Calculated properties

We ran HSE06@PBE on v<sub>O</sub><sup>×</sup> (site 8 of 8) in Mg<sub>2</sub>CdZnO<sub>4</sub> (space group P1) (32 atoms per supercell) and found that its computed widest gap near the Fermi level is 1.932 eV and its computed gap between filled and empty levels is 1.932 eV.
When Ag<sub>2</sub>S (space group Cmcm) (-2.4% biaxial strain in the (001) plane) is calculated with PBE+D3, the computed widest gap near the Fermi level is 1.292 eV and the computed gap between filled and empty levels is 1.292 eV. When unstrained Ag2S (P21/c) is measured, the band gap is 1.0 eV (300 K).